DFT results

Formula  Space group  System  Method  Remark  Result
SiH4 adsorbed on diamond(100)-(2×1), with one H on each dimer atom  -  coverage 0.99 per nm², intact  RPBE-D3//r2SCAN+rVV10  not checked against measurements  electronic adsorption energy ΔE_ads, exothermic negative -0.16 eV
RuAl  #221  interstitial phosphorus (P_i)  RPBE  not checked against measurements; a host atom left its site as it relaxed; may not be converged with the cell's size  relative formation energy of P (most stable site = 0) under extreme Ru-rich conditions, at which a native defect forms at no energy cost 4.21 eV; relative formation energy of P (most stable site = 0) under extreme Al-rich conditions, at which a native defect forms at no energy cost 3.17 eV; defect formation energy relative to the lowest-energy P site, with chemical potentials halfway between their extremes 3.69 eV
bare molybdenum(110)  -  reaction Mo(NtBu)2(NMe2)2 → Mo(NtBu)(NMe2)2* + NtBu* (Mo(NtBu)2(NMe2)2 = bis(tert-butylimido)bis(dimethylamido)molybdenum) at a full inhibitor layer of (dimethylamino)trimethylsilane (bound by SiMe3(NMe2) → SiC5H14N* + ½ H2; 2.0 per nm²), less one molecule per cell,, surface cell area 1.54 nm²  r2SCAN+rVV10  the inhibitors move aside, over an unknown barrier  reacting Mo-N distance at the transition state (shorter of two) 2.20 Å; reacting Mo-N distance at the transition state (longer of two) 2.71 Å; Mo–Mo distance at the reaction center in the transition-state structure 2.94 Å
amorphous ternary oxide containing indium and zinc in a mole ratio of 1 to 2  -  O atom (bonded to 2 In and 1 Zn; 3.78 Å from the defect) at interstitial H (charge +1; as a hydroxyl; nearest metals Zn at 2.5 Å, In at 2.5 Å, In at 2.7 Å, In at 2.7 Å and In at 2.8 Å)  LAK on r2SCAN geometries  such values missed their lab check; a learned potential made the glass  NQCC C_Q for ¹⁷O 4.18 MHz
oxygen vacancy (V_O) close to the interface between amorphous HfO2 and amorphous InGa3Zn2O8  -  5.5 Å into the amorphous HfO2 from interface 2, total charge 0, reaction: the O vacancy + H2 → 2 H on its cations  DFT (r2SCAN)  one path at one site in one model; the H2 is bound to the site; may include a change elsewhere in the stack; more than one step, with one saddle converged; a lower spin state wasn't relaxed; not checked against measurements  back-reaction barrier, Eb,rev 2.35 eV
bare W(110)  -  reaction HfCp(NMe2)3 → C11H22HfN3* + H* (by C-H scission; HfCp(NMe2)3 = (cyclopentadienyl)tris(dimethylamido)hafnium) at a full inhibitor layer of 1-hexyne (bound by BuCCH → C6H9* + ½ H2; 5.4 per nm²), less one molecule per cell,, 1.48 nm² cell, gas at 10 Pa  transition-state theory on optB88-vdW//r2SCAN+rVV10  not checked against measurements; an unconfirmed saddle; with estimated vibrations  Arrhenius activation energy referenced to the adsorbed state at 250 °C 2.45 eV; common logarithm of the forward reaction rate coefficient (per second, from the adsorbed state) at 250 °C -15.4; log10 of the reactive sticking coefficient at 250 °C -27.7
B2H6 on 4H-SiC(0001) terminated by one H atom per surface Si atom  -  associative (non-dissociative) adsorption at 1.02 nm⁻²  RPBE-D3//r2SCAN+rVV10  not checked against measurements  electronic adsorption energy ΔE_ads, exothermic negative -0.19 eV
amorphous InGaZnO4 of low density (5.24 g/cm³)  -  O atom (bonded to 2 Ga and 1 Zn; 3.26 Å from the defect) at interstitial H (charge +1; as a hydroxyl; nearest metals Zn at 2.4 Å, Zn at 2.5 Å, In at 2.7 Å, Ga at 3.5 Å and In at 3.6 Å)  DFT (r2SCAN)  such values missed their lab check; a learned potential made the glass  NQCC C_Q for ¹⁷O 3.92 MHz; ηQ 0.72
gas-phase reaction (CH3)3CNH2 → CH3C(CH2)CH3 + NH3  -  -  PBE0-D3(BJ)  not checked against measurements  ΔHr(T = 298 K) 66.5 kJ mol⁻¹; ΔS_rxn (298 K, 1 bar) 158 J/(mol K)
Pt_2 cluster supported on a WSe2 monolayer  -  lowest in energy among the flat-lying isomers  r2SCAN+rVV10  the flat form isn't level  shortest Pt-Pt bond length in the cluster 2.64 Å; shortest distance to a surface Se atom 2.29 Å; qB(cluster) -0.35 e; net spin magnetisation of the cluster by Hirshfeld partitioning 0.0 Bohr magnetons; cluster–substrate binding energy excluding the relaxation of the detached cluster (positive = bound) 2.89 eV
gas-phase silyl group transfer between HfF4 and SiH2Cl2 producing Hf(SiHCl2)F3 and HF  -  -  ωB97X-D3(BJ)  -  ΔrS(298 K, 1 bar) 2.6 J/(mol K); ZPE contribution to the enthalpy of reaction -2.2 kJ mol⁻¹
Cl–Ni pair (neutral atoms, isolated)  -  head-on impact, CM-frame energies, lowest electronic state obtained  scalar-relativistic LDA  not checked against measurements  distance of closest approach at 1000 eV 0.4829 Å; distance of closest approach at 3000 eV 0.324 Å
bare copper(111)  -  reaction Hf(MeCp)2Me(OMe) → Hf(MeCp)2(OMe)* + Me* (Hf(MeCp)2Me(OMe) = methoxo(methyl)bis(methylcyclopentadienyl)hafnium), supercell area 1.48 nm², p_gas = 10 Pa  transition-state theory on rev-vdW-DF2//r2SCAN+rVV10  this method missed its lab check on sticking probabilities; from a constrained structure, not a true saddle; the product can fall back, so it assumes a further step that takes 1 s; with estimated vibrations  log10 of the net rate per site in s⁻¹ at 150 °C, for this reaction in the absence of competing ones -7.8; log10 of the net rate per site in s⁻¹ at 250 °C, for this reaction in the absence of competing ones -9.3; log10 of the net rate per site in s⁻¹ at 350 °C, for this reaction in the absence of competing ones -10.2; log10 of the net rate per site in s⁻¹ at 450 °C, for this reaction in the absence of competing ones -10.9
S⁻ formation via the gas-phase ion-pair process AlS + e → S⁻ + Al⁺ + e  -  -  PBE0-D3(BJ)//ωB97X-D3(BJ)  not checked against measurements  thermodynamic energy threshold E_thr at 0 K 8.21 eV
entrance-channel complex of the gas-phase GaF3 + SiH4 → Ga(SiH3)F2 + HF silylation  -  multiplicity: singlet  ωB97X-D3(BJ)  -  S − S(separated reactants) at 298 K and 1 bar -107.0 J/(mol K); additional inter-reactant Ga–H bond distance 1.91 Å; Ga–H Mayer BO (additional inter-reactant bond) 0.21; net charge of the first reactant fragment from Hirshfeld population analysis -0.20 e
parallel bilayer SnS2 with AbC BcA stacking  -  atomic planes listed from the bottom, A/B/C for anions and a/b/c for cations  HSE06 on r2SCAN+rVV10 geometries  not checked against measurements  VBM energy at 0.32 of the Γ→M path referenced to the vacuum level above -7.377 eV; VBM weight on layer 1 from the bottom 50 %; VBM weight on layer 2 from the bottom 50 %; conduction band edge at M with respect to the vacuum level above the slab -5.131 eV; fraction of the CBM probability density in layer 1 from the bottom 50 %; fraction of the CBM probability density in layer 2 from the bottom 50 %
AlN (wurtzite), Lu content 50% of cation sites  -  σ = 0, single SQS configuration, Al24Lu24N48  DFT (PBEsol)  not checked against measurements  unit-cell edge length a 3.446 Å; unit-cell dimension along the c axis 5.061 Å
amorphous MoO3 slab with a surface OH density of 4.1 per nm², modeling the native oxide on molybdenum  -  inhibitor layer of pyridine (bound by pyridine → C5H4N* + H*), surface cell area 1.46 nm²  rev-vdW-DF2//r2SCAN+rVV10  r2SCAN+rVV10 missed its lab check on layers' densities and losses; its electronic state is in doubt; not fully relaxed; one more molecule would fit; one patch of a glass that a learned potential made; sensitive to the site; some protons have moved; this layer may not form  ΔE per molecule added, θ = 1.4 → 2 nm⁻² -0.40 eV; ΔE per molecule added, θ = 2 → 2.7 nm⁻² -0.22 eV
strontium-doped Hf0.5Zr0.5O2, antipolar orthorhombic phase (Pbca), 6.25% of cation sites doped, 3.12% of oxygen sites vacant as compensation  -  σ = 0, single SQS configuration, Hf15Zr15Sr2O62  r2SCAN+rVV10  -  average effective coordination number of Sr 6.0; average bond length lav of Sr 2.463 Å; average effective coordination number of Hf 6.6; average bond length lav of Hf 2.124 Å; average effective coordination number of Zr 6.5; average bond length lav of Zr 2.142 Å
atomic Ni adsorbed on Ni/Si-terminated NiSi(111)  -  supercell area of 1.16 nm²  r2SCAN+rVV10//rev-vdW-DF2  not checked against measurements; the surface itself rearranges; at best metastable in rev-vdW-DF2; may include the slab's own magnetism; may be far too high, as forms that rebuild the surface were set aside  average formation energy per adsorbate at a coverage of 18.1 nm⁻², relative to bulk Ni 0.03 eV; average formation energy per adsorbate at a coverage of 23.3 nm⁻², relative to bulk Ni 0.10 eV
sphalerite ZnTe  -  interstitial phosphorus (P_i), growth conditions chosen to minimise the dopant's formation energy, P chemical potential 0 eV referenced to the element  r2SCAN+rVV10 with HSE06 band edges  a lower state may be missing; not checked against measurements  defect formation energy at the valence band maximum (q = +1) 2.16 eV; defect formation energy at the valence band maximum (q = -1) 4.06 eV; defect formation enthalpy with the Fermi energy at midgap 2.90 eV
aqueous conversion of [Mg(C3H2O4)(H2O)4] (octahedral, singlet, ligand bound by 2 carboxyl O) to [Mg(C3H2O4)(H2O)3] (trigonal bipyramidal, singlet, ligand bound by 2 carboxyl O)  -  balanced by liquid water; ligand, in any protonation state: malonate  ωB97M-V/SMD//B3LYP-D4 with no outer waters  not checked against measurements  standard Gibbs free energy change at 25 °C 9.8 kJ mol⁻¹
dried amorphous SiO2, with strained, exposed Si and 1.4 free OH per nm²  -  N atom (in FN; bonded to F, and to O of the surface) of reacted NF3 (split into FNO (with O from the slab, with no bond to the surface) and 2 × F (on Si)), coverage 0.69 per nm²  r2SCAN+rVV10  one small patch, and a learned potential made the glass; the surface is metastable, as it has a lower form; other products may be lower  length of the N–F bond 1.64 Å; adsorbate–surface N–O bond length 1.11 Å; height above the topmost non-hydrogen atom of the adsorbate-free surface -0.7 Å
non-crystalline Ta2O5  -  one H2O molecule, energetically preferred site in one glass model, centered 2.45 Å from the nearest atom of the unperturbed network, closest approach H–O at 1.88 Å  r2SCAN+rVV10  not checked against measurements; a learned potential made the glass; for the intact gas, which may also react with the glass  gas insertion energy E_ins (w.r.t. the free gas, negative for binding) -0.97 eV; zero-point energy (ZPE) contribution to the energy of solution 0.11 eV